DFT results

Compound, System, Theory, Remark, Result
α-cristobalite SiO2(101) with 4.9 Q³ silanols/nm², "C atom (in C4H8O; bonded to 2 H and 2 C; one of 2 alike) of reacted butanal (turned into C4H9O2 (with OH from the slab, on Si)), coverage 0.61 per nm²", PBEsol ΔSCF on r2SCAN+rVV10 geometries, not checked against measurements; other products may be lower, "core-level C 1s binding-energy shift (relative to C bonded to 2 H and 2 C in gaseous butanal, a mean over 2 such atoms) -0.91 eV"
uncovered (110) face of tungsten, "C atom (bonded to 3 H and Al, and to W of the surface) of intact adsorbed AlMe2(OiPr), coverage 0.88 per nm²", r2SCAN ΔSCF on r2SCAN+rVV10 geometries, "not checked against measurements; at best metastable, as a reacted form is lower", "core-level C 1s binding-energy shift (relative to C bonded to 3 H and Al in gaseous AlMe2(OiPr), 1.95 Å from its heavy neighbour, after adding the adsorbate-free surface's work function) -1.31 eV; initial-state part of the C 1s shift (relative to C bonded to 3 H and Al in gaseous AlMe2(OiPr), 1.95 Å from its heavy neighbour, after adding the adsorbate-free surface's work function) 1.63 eV; final-state (screening) part of the C 1s shift (relative to C bonded to 3 H and Al in gaseous AlMe2(OiPr), 1.95 Å from its heavy neighbour, after adding the adsorbate-free surface's work function) -2.94 eV"
"bare Ge(100), with buckled dimers (p(2×2))", "C atom (bonded to H, C and S, and to Ge of the surface; one of 2 alike) of intact adsorbed thiophene, coverage 0.78 per nm²", r2SCAN ΔSCF on r2SCAN+rVV10 geometries, not checked against measurements, "core-level C 1s binding-energy shift (relative to C bonded to H, C and S in gaseous thiophene) -1.22 eV; initial-state part of the C 1s shift (relative to C bonded to H, C and S in gaseous thiophene) 1.07 eV; final-state (screening) part of the C 1s shift (relative to C bonded to H, C and S in gaseous thiophene) -2.29 eV"
"(0001)-oriented AlN with three-quarters of a monolayer of fluorine atoms, referenced to the topmost aluminum layer", "C atom (bonded to 3 H and Ga) of intact adsorbed GaMe3, coverage 1.00 per nm²", PBEsol ΔSCF on r2SCAN+rVV10 geometries, "not checked against measurements; the slab has an unscreened polarization field; at best metastable, as a reacted form is lower; a bond of the surface opens", core-level C 1s binding-energy shift (relative to C bonded to 3 H and Ga in gaseous GaMe3) -0.02 eV
4H-SiC(0001):OH (all top Si atoms singly terminated), "C atom (bonded to H, O and 2 C) of intact adsorbed AlMe2(OiPr), coverage 1.02 per nm²", HSE06 ΔSCF on r2SCAN+rVV10 geometries, not checked against measurements; an idealized termination, "core-level C 1s binding-energy shift (relative to C bonded to H, O and 2 C in gaseous AlMe2(OiPr)) -0.69 eV"
"aminated monoclinic HfO2(001), with 3.8 bridging NH2 and 3.8 bridging OH per nm²", "C atom (bonded to H and 2 C; one of 5 alike) of intact adsorbed aniline, coverage 0.95 per nm²", HSE06 ΔSCF on r2SCAN+rVV10 geometries, "not checked against measurements; the surface is metastable, as it has a lower form", "core-level C 1s binding-energy shift (relative to C bonded to H and 2 C in gaseous aniline, a mean over 5 such atoms) -0.45 eV"
"H-covered Ru(0001) (θ = 1 ML, fcc sites)", "C atom (bonded to 2 H and 2 C; one of 2 alike) of intact adsorbed BuNH2, coverage 0.99 per nm²", PBEsol ΔSCF on r2SCAN+rVV10 geometries, not checked against measurements; the hole is probably overscreened in this small cell, "core-level C 1s binding-energy shift (relative to C bonded to 2 H and 2 C in gaseous BuNH2, a mean over 2 such atoms, after adding the adsorbate-free surface's work function) -0.68 eV"
uncovered (110) face of molybdenum, "C atom (in C6H5S; bonded to H and 2 C, and to Mo of the surface; C-C 1.43 to 1.44 Å, C-surface Mo 2.55 Å; one of 2 alike) of reacted PhSH (split into C6H5S (on Mo) and H (on Mo)), coverage 0.89 per nm²", RPBE ΔSCF on r2SCAN+rVV10 geometries, not checked against measurements; other products may be lower, "core-level C 1s binding-energy shift (relative to C bonded to H and 2 C in gaseous PhSH, C-C 1.39 to 1.40 Å, after adding the adsorbate-free surface's work function) -1.07 eV"